Calculations on La2PtAl6Si4 (10-11) (R-3m, #166) (10.8 Å slab) with DFT-PBEsol yield a surface formation energy of 1.3 J/m². Calculations on Cd2Hg2STe3 (11-20) (R3m, #160) (4.5 Å slab) with DFT-r2SCAN yield a surface formation energy of 0.2 J/m². Calculations on Sr3Au2Ga4 (0 0 1) (C2/m, #12) (16.9 Å slab) with DFT-r2SCAN yield a surface formation energy of 0.6 J/m². Calculations on the (10-10) surface of ScPdP (P-62m) (22.6 Å film) with DFT-r2SCAN yield a surface formation energy of 1.8 J/m².